In5Pb3 (space group P4/mmm); DFT (r2SCAN); mean Bader basin volume (In) 26.6 Å³; mean Bader basin volume (Pb) 30.7 Å³
Nd3B2N4 (space group Immm); DFT (r2SCAN) (remark: 4f levels left out); theoretical band gap 0.00 eV